Relaxed structures from a DFT study of an O vacancy near the interface of Hf0.5Zr0.5O2/SiO2 on Si(001)

They can include metastable forms and reference structures, such as a clean host or a free molecule. Learned potentials proposed many of the starting structures, and made any amorphous part.

A periodic cell (H8Hf34O259Si244Zr32, charge +1, net moment 1 μB), relaxed in HSE06:
577
Lattice="10.8885 10.8885 0 -10.8885 10.8885 0 1.0861 -0.355 38.0228" pbc="T T T"
O -8.025 13.594 0.149
O 2.864 13.592 0.146
O -2.553 8.09 0.216
O -2.555 18.979 0.214
Si -1.42 9.251 0.284
Si -6.854 14.722 0.3
Si 4.036 14.721 0.296
Si -1.419 20.138 0.281
Si 1.601 1.711 0.419
Si 2.014 7.04 0.39
Si -6.772 9.371 0.442
Si 4.117 9.372 0.444
Si 1.603 12.598 0.417
Si 2.014 17.926 0.384
Si -3.675 6.955 0.509
Si -3.676 17.843 0.509
Si -1.704 3.553 0.63
Si -3.379 12.668 0.59
Si 7.511 12.668 0.587
Si -1.706 14.441 0.629
Si 0.251 8.129 1.562
Si -8.056 10.923 1.628
Si 2.833 10.924 1.63
Si 0.251 19.016 1.557
Si 3.028 5.439 1.73
Si -2.407 10.884 1.728
Si 8.482 10.883 1.725
Si -5.214 13.649 1.673
Si 5.675 13.649 1.67
Si 3.028 16.327 1.724
Si -2.572 5.365 1.813
Si -5.245 8.17 1.759
Si 5.643 8.17 1.761
Si -2.573 16.252 1.812
Si 0.109 2.738 1.862
Si 0.109 13.626 1.859
Si -1.094 6.77 3.008
Si -9.353 9.511 3.006
Si 1.536 9.514 3.01
Si -6.613 12.243 2.989
Si 4.276 12.245 2.988
Si -1.094 17.658 3.004
Si 1.565 4.132 3.08
Si -6.541 6.774 3.132
Si 4.349 6.775 3.137
Si -3.849 9.546 3.061
Si 7.04 9.547 3.061
Si 1.565 15.02 3.074
Si -1.099 1.267 3.198
Si -3.959 4.084 3.167
Si -1.097 12.157 3.198
Si -3.958 14.973 3.169
Si -2.535 2.681 4.442
Si -2.477 8.138 4.382
Si -7.971 8.163 4.39
Si 2.918 8.166 4.395
Si -5.255 10.889 4.393
Si 5.634 10.891 4.393
Si -7.954 13.601 4.389
Si -2.533 13.57 4.443
Si 2.933 13.603 4.386
Si 0.218 16.349 4.446
Si -2.476 19.026 4.379
Si -5.243 5.44 4.544
Si 0.217 5.462 4.451
Si -10.628 10.808 4.502
Si 0.261 10.811 4.505
Si -5.24 16.329 4.547
Si -1.153 4.062 5.779
Si 4.26 4.052 5.814
Si -3.827 6.806 5.811
Si 1.574 6.818 5.788
Si -6.598 9.512 5.766
Si -1.145 9.469 5.805
Si 4.292 9.517 5.769
Si -9.277 12.229 5.794
Si -3.899 12.223 5.785
Si 1.612 12.233 5.795
Si 6.987 12.224 5.786
Si 4.256 14.941 5.811
Si -1.148 14.951 5.779
Si -3.823 17.695 5.812
Si 1.576 17.703 5.783
Si -1.144 20.354 5.803
Si 0.216 2.695 7.136
Si 2.915 5.441 7.142
Si -5.224 8.159 7.144
Si 5.669 8.162 7.143
Si -2.521 10.856 7.122
Si 8.368 10.854 7.117
Si -5.241 13.585 7.149
Si 0.219 13.588 7.14
Si 5.641 13.588 7.146
Si 2.913 16.33 7.143
Si -2.495 5.416 7.17
Si 0.213 8.13 7.175
Si -7.932 10.871 7.165
Si 2.958 10.878 7.168
Si -2.487 16.306 7.171
Si 0.215 19.012 7.17
Si -3.886 4.048 8.506
Si 1.564 4.079 8.491
Si -6.59 6.776 8.497
Si -1.141 6.773 8.539
Si 4.303 6.777 8.493
Si -9.311 9.492 8.505
Si -3.858 9.514 8.506
Si 1.579 9.501 8.507
Si 7.036 9.515 8.508
Si -6.567 12.229 8.526
Si -1.165 12.219 8.482
Si 4.32 12.238 8.533
Si 9.721 12.214 8.479
Si -3.875 14.935 8.505
Si 1.567 14.972 8.501
Si -1.131 17.659 8.544
Si 2.956 2.743 9.834
Si 0.175 10.84 9.838
Si 11.062 10.83 9.832
Si 0.211 5.404 9.885
Si 5.657 5.41 9.86
Si -7.933 8.142 9.868
Si -2.521 8.141 9.881
Si 2.961 8.148 9.862
Si 8.38 8.143 9.879
Si -5.19 10.876 9.878
Si 5.702 10.881 9.876
Si -2.527 13.561 9.869
Si 2.958 13.641 9.851
Si 8.351 13.556 9.858
Si 0.218 16.292 9.904
Si 5.646 16.297 9.87
Si 1.567 1.339 11.075
Si 1.568 12.237 11.089
Si -1.2 4.043 11.196
Si -3.902 6.78 11.222
Si 1.59 6.781 11.21
Si 7.006 6.776 11.212
Si -6.531 9.496 11.205
Si 4.368 9.498 11.202
Si -1.186 14.928 11.222
Si 1.595 17.67 11.235
Si 4.323 4.061 11.259
Si -1.179 9.502 11.262
Si 9.715 9.501 11.273
Si -3.854 12.209 11.293
Si 7.034 12.211 11.3
Si 4.319 14.959 11.29
Si 0.178 2.613 12.433
Si -7.92 10.934 12.409
Si 2.975 10.935 12.405
Si 0.195 13.503 12.476
Si -2.557 5.415 12.567
Si 2.971 5.467 12.586
Si -5.209 8.139 12.639
Si 0.22 8.129 12.568
Si 5.712 8.143 12.621
Si -2.549 16.31 12.581
Si 2.97 16.369 12.635
Si 0.227 19.024 12.591
Si -2.55 10.809 12.701
Si 8.34 10.81 12.708
Si -5.211 13.58 12.657
Si 5.683 13.581 12.675
Si 1.54 4 13.699
Si 1.678 9.548 13.732
Si -9.218 9.57 13.761
Si 1.553 14.896 13.765
Si -1.163 6.766 13.909
Si -6.605 12.164 13.929
Si 4.289 12.153 13.939
Si 9.793 12.176 13.935
Si -1.15 17.657 13.933
Si 4.283 6.863 14.003
Si -1.092 12.149 13.95
Si -3.879 14.967 14.029
Si 7.013 14.981 14.043
Si -3.885 9.439 14.147
Si 4.259 17.78 14.075
Si 7.026 9.429 14.163
Si 0.055 5.143 15.049
Si 2.63 2.483 15.068
Si 2.641 13.346 15.106
Si 0.028 16.021 15.095
Si 0.569 0.156 15.178
Si -2.152 2.939 15.192
Si 3.309 8.689 15.163
Si -7.604 8.752 15.238
Si 5.105 10.338 15.224
Si -5.782 10.37 15.236
Si 0.585 10.999 15.175
Si -2.175 13.799 15.187
Si 5.856 5.734 15.317
Si -5.036 5.733 15.353
Si -2.65 7.796 15.438
Si 8.264 7.786 15.484
O 1.571 1.366 15.617
O 1.56 12.231 15.591
O -1.029 4.048 15.672
O -1.076 14.926 15.68
O -3.824 6.728 15.822
O 7.074 6.717 15.772
H 0.851 5.776 16.122
H 0.753 16.658 16.216
O 3.062 3.304 16.405
O -2.756 13.029 16.512
O 8.189 13.07 16.536
O 3.058 14.053 16.509
O 2.528 8.481 16.624
O 0.43 10.193 16.602
H -5.495 10.802 16.634
H 5.363 10.751 16.634
O 0.322 21.115 16.584
O 5.096 5.436 16.731
O 5.093 16.23 16.749
O 2.508 19.538 16.715
O -1.906 8.09 16.89
O -1.95 18.885 16.982
Si 1.413 9.263 17.511
Si 1.296 20.238 17.558
Si 2.598 3.373 17.948
O -0.817 5.902 17.936
O 6.481 14.415 17.937
O -4.423 14.473 17.858
Si -3.075 13.597 17.988
Si 7.872 13.598 18.026
Si 2.544 14.182 18.032
O 1.076 3.966 18.08
Si 5.305 4.67 18.127
Si -1.04 7.489 18.122
O 1.054 14.86 18.099
O 0.399 8.225 18.245
Si 5.288 15.477 18.156
O -0.827 16.776 18.214
O 0.355 19.118 18.25
Si -1.08 18.375 18.259
O -1.666 3.489 18.522
O -1.701 14.326 18.468
O 3.824 4.209 18.634
Si -0.374 4.495 18.623
O 2.257 10.109 18.622
O -8.222 12.784 18.573
O -8.934 10.258 18.728
O 2.426 12.744 18.743
O 3.824 14.973 18.688
Si -0.405 15.291 18.713
O -3.544 12.433 18.986
O 7.48 12.392 19.001
O -4.986 5.544 19.319
O 5.943 5.572 19.316
O -1.845 7.719 19.549
Si -8.837 11.659 19.533
Si 2.089 11.418 19.572
O -1.868 18.701 19.674
O 0.547 1.28 19.905
O -4.531 10.121 19.927
O 6.634 10.114 20.042
O 0.503 11.389 19.955
O -1.995 10.783 20.123
O -0.163 4.793 20.193
Si -3.513 11.373 20.176
Si 7.522 11.464 20.305
O -0.195 15.279 20.315
O 9.112 11.172 20.521
Si -4.521 5.265 20.839
Si -4.533 16.142 20.849
Si -0.612 10.745 20.879
O 2.936 11.412 20.944
O -7.976 11.53 20.89
Si -0.503 1.074 21.087
Si -1.683 8.038 21.113
O -3.047 4.705 21.176
O -3.095 15.487 21.179
Hf -4.957 8.857 21.346
O -0.443 9.118 21.282
Si -1.717 18.945 21.268
Hf 5.945 8.849 21.36
O 6.323 6.736 21.528
O -4.532 6.759 21.494
O -5.658 15.14 21.482
O 5.297 15.123 21.518
O -3.705 11.995 21.644
O 3.176 5.855 21.738
O 7.052 12.144 21.683
O 3.235 16.691 21.73
O -0.554 19.897 21.68
Zr -1.118 4.535 21.831
O -0.847 2.477 21.905
O -6.783 8.28 21.885
O -2.976 8.675 21.914
Zr -1.197 15.417 21.939
O 4.07 8.327 21.974
O -1.433 6.752 22.082
O 7.818 8.624 22.078
O -1.586 17.534 22.121
O 2.827 3.226 22.221
Si 3.843 4.464 22.239
O 2.878 14.075 22.234
O 1.531 18.634 22.217
O 1.459 7.792 22.266
Si 3.899 15.316 22.266
O 0.158 0.347 22.38
O -0.431 11.229 22.401
Si 2.998 18.126 22.423
Si 2.938 7.275 22.458
O -5.518 10.332 22.624
O 5.356 10.336 22.641
Hf -7.758 11.989 22.79
Hf 3.142 11.997 22.828
O 0.41 4.858 23.184
O 0.411 15.846 23.188
Zr 0.688 20.18 23.184
Zr -3.282 6.696 23.316
Zr 0.644 9.326 23.296
O -8.297 10.028 23.323
Zr 7.572 6.718 23.399
O 2.447 10.043 23.368
Hf -4.311 11.793 23.545
Hf 6.575 11.796 23.58
O 1.481 12.717 23.64
O -6.002 12.869 23.587
O 4.896 12.896 23.619
O 1.595 1.874 23.78
O 3.822 4.682 23.895
O -2.018 4.957 23.935
O -4.403 5.103 23.859
O 3.829 15.549 23.912
O -4.441 15.984 23.864
Hf -0.448 1.608 23.988
O -4.992 7.685 24.032
O 8.413 12.933 24.032
O -2.516 12.985 23.956
O -2.048 15.859 24.033
O 3.296 7.287 24.118
O 5.843 7.682 24.106
Hf -0.531 12.52 24.058
O 3.356 18.165 24.089
Hf 1.847 3.879 24.235
Zr -6.462 9.275 24.191
Zr 4.424 9.259 24.197
Hf 1.796 14.758 24.183
O 0.589 18.791 24.747
Zr -0.466 6.081 24.786
O -2.17 7.509 24.799
O 0.557 7.919 24.76
O -0.194 10.668 24.829
O 10.628 10.697 24.799
Zr -0.457 16.996 24.813
O -4.628 10.223 24.918
O 6.233 10.212 24.947
O -2.171 18.417 24.855
Hf 5.02 5.982 25.048
Hf 5.049 16.888 25.02
O -7.162 11.255 25.133
O 3.697 11.269 25.078
Zr -3.412 14.591 25.072
Zr 7.516 14.567 25.054
O 0.112 3.132 25.31
O 0.108 14.04 25.303
O 1.382 5.554 25.501
O -4.304 12.634 25.546
O 1.395 16.42 25.507
O 6.579 12.634 25.564
Zr -6.35 13.123 25.766
Zr 4.543 13.16 25.76
O 2.683 13.919 25.885
O 2.715 3.066 25.95
O -5.325 14.964 25.97
O 5.594 14.974 25.951
Hf 2.15 7.373 26.106
O -7.171 8.821 26.097
O 3.703 8.837 26.104
Hf 2.163 18.25 26.079
O -4.188 6.341 26.363
O 6.708 6.309 26.368
O -1.113 6.055 26.647
O 3.756 6.107 26.581
O -2.262 9.808 26.565
O 8.627 9.813 26.6
O 3.779 16.981 26.559
O -1.096 16.948 26.684
Hf -2.586 7.639 26.828
Zr -4.061 10.691 26.807
Zr 6.828 10.684 26.822
O 1.476 0.829 26.92
O -2.895 3.807 26.948
Hf 8.303 7.637 26.864
Hf -0.356 10.482 26.879
Hf 10.542 10.493 26.852
O 1.462 11.722 26.934
O 1.281 20.06 26.948
O 1.278 9.174 26.959
Zr -7.863 10.513 26.997
Zr 3.023 10.536 26.989
O -2.911 14.684 26.967
O -0.937 1.522 27.125
O -0.96 12.41 27.073
Hf 0.934 2.765 27.226
Hf 0.936 13.663 27.214
O -6.161 11.827 27.394
O 4.706 11.832 27.373
O 6.532 8.842 27.623
O -4.352 8.857 27.62
Zr -4.383 4.982 27.933
Zr -4.383 15.863 27.96
O 1.905 6.924 28.134
O -0.919 7.975 28.091
O 1.919 17.816 28.114
O -0.93 18.858 28.126
O -3.605 12.076 28.224
O 7.275 12.09 28.224
O -0.498 3.981 28.257
O -0.496 14.856 28.258
O 2.254 3.807 28.393
O 2.272 14.686 28.365
Hf -2.01 2.562 28.456
Hf -2.008 13.438 28.453
O -5.967 14.601 28.515
O 4.926 14.597 28.477
Zr 3.365 5.512 28.579
O -2.866 6.235 28.589
Zr 3.368 16.407 28.558
O -2.87 17.112 28.615
Hf -0.937 5.916 28.824
Hf -0.935 16.795 28.838
O -5.674 6.447 28.907
O 5.212 6.447 28.915
O -0.279 10.383 28.946
O 10.624 10.378 28.932
O -8.113 9.756 28.968
O 2.766 9.77 28.962
Zr 0.821 8.559 29.073
Zr 0.822 19.443 29.065
Zr -5.272 12.821 29.268
Zr 5.615 12.835 29.259
O 0.915 1.914 29.428
O 0.908 12.807 29.422
Hf -5.097 8.375 29.463
Hf 5.785 8.374 29.466
O -3.581 14.393 29.475
O 7.301 14.411 29.468
O -5.464 10.508 29.697
O 5.418 10.508 29.68
O 3.747 12.439 29.945
O -7.141 12.432 29.951
O 0.17 6.977 30.193
O 0.194 17.851 30.193
Hf 2.359 2.995 30.284
O -1.633 12.798 30.334
O 9.254 12.804 30.331
Hf 2.357 13.888 30.272
O 2.905 16.005 30.431
O 2.91 5.124 30.452
O -3.499 8.239 30.462
O 7.387 8.245 30.46
Hf -7.249 10.407 30.601
Hf 3.637 10.412 30.595
Zr 0 11.423 30.672
Zr 10.888 11.415 30.661
O -1.335 4.701 30.82
O -1.334 15.584 30.825
O -6.446 8.521 30.973
O 4.433 8.526 30.972
O 0.878 9.397 30.978
O 0.876 20.282 30.973
O -5.04 13.435 31.324
O 5.849 13.439 31.315
Zr -2.964 14.173 31.492
Zr 7.925 14.177 31.487
O 1.973 0.888 31.668
O 1.06 3.721 31.728
O 1.975 11.781 31.664
O 1.062 14.607 31.724
Si -0.303 4.534 32.042
Si -3.165 8.448 32.027
Si 7.724 8.448 32.024
Si -0.3 15.419 32.046
O 3.506 3.405 32.146
O 3.508 14.296 32.135
O -3.801 4.981 32.17
Hf 0.278 7.899 32.244
O -3.804 15.867 32.17
Hf 0.281 18.783 32.238
O 2.41 7.245 32.337
O -1.707 7.891 32.287
O 2.414 18.131 32.331
O -1.705 18.777 32.277
O -3.408 9.998 32.385
O 7.48 9.997 32.386
O -1.001 11.051 32.373
O 9.885 11.051 32.364
Zr 2.521 5.214 32.561
Si -6.055 13.517 32.599
Si 4.835 13.52 32.592
Zr 2.524 16.103 32.552
O 0.351 5.848 32.699
O -3.078 12.635 32.71
O 7.808 12.637 32.703
O 0.353 16.733 32.701
O -7.67 9.871 32.763
O 3.218 9.874 32.761
O -4.365 7.64 32.857
O 6.524 7.639 32.853
O 4.271 12.031 32.943
O 4.752 5.999 33.043
Hf -6.817 7.988 33.042
Hf 4.067 7.99 33.044
Si -2.477 11.177 33.015
Si 8.412 11.179 33.01
O -6.619 12.029 32.95
O 4.754 16.884 33.04
Si -8.133 11.394 33.065
Si 2.758 11.398 33.061
O -1.103 3.626 33.157
Si -4.49 5.989 33.194
Si 6.397 5.99 33.193
O -1.1 14.51 33.16
O -5.457 14.223 33.939
O 5.431 14.223 33.933
O 0.301 8.744 34.031
O 0.302 19.629 34.026
O 1.933 0.808 34.381
O 1.933 11.7 34.377
O 2.453 5.256 34.507
O 2.455 16.141 34.498
O -3.683 5.873 34.601
O -2.631 10.985 34.63
O 8.262 10.989 34.626
O -3.685 16.762 34.601
Si -0.887 3.459 34.819
Si -0.888 14.345 34.823
O 3.427 7.665 34.899
O 3.428 18.55 34.895
O 0.635 2.901 35.164
O 0.636 13.789 35.167
O -1.615 7.479 35.343
O -2.079 13.409 35.336
O 8.808 13.413 35.333
O -1.615 18.365 35.34
O 3.492 2.548 35.414
O -1.243 4.928 35.375
O 3.494 13.437 35.411
O -1.246 15.813 35.376
Si 1.965 1.963 35.532
Si 2.462 6.505 35.538
Si -0.127 8.162 35.466
Si 1.967 12.852 35.53
Si -5.772 13.699 35.469
Si 5.118 13.699 35.464
Si 2.463 17.389 35.531
Si -0.126 19.047 35.461
Si -2.389 6.077 35.575
O -4.677 12.483 35.601
O 6.213 12.483 35.596
Si -2.39 16.965 35.574
Si -3.067 12.156 35.655
Si 7.823 12.158 35.651
O 0.954 7.017 35.818
O 0.954 17.9 35.811
O -0.078 9.232 36.713
O -5.45 14.692 36.719
O 5.44 14.691 36.715
O -0.076 20.115 36.709
O 1.884 1.259 36.986
O 2.886 5.922 36.99
O 1.887 12.145 36.983
O 2.887 16.808 36.984
O -3.011 6.001 37.069
O 8.163 11.7 37.147
O -3.013 16.89 37.068
O -2.727 11.697 37.151
H -0.149 3.617 37.317
H -5.038 9.587 37.254
H 5.852 9.588 37.256
H -0.152 14.505 37.315
O -6.771 7.887 37.989
O 4.118 7.888 37.992
